Computed values

Q: What does BEEF-vdW give for Fe3In4RuSc4 (space group Imm2) (remark: doubtful: it includes the strain energy of another functional's geometry)?
A: The enthalpy of mixing ΔH_mix from the I4mm end members ScRuIn and ScFeIn is 9.288 meV per atom.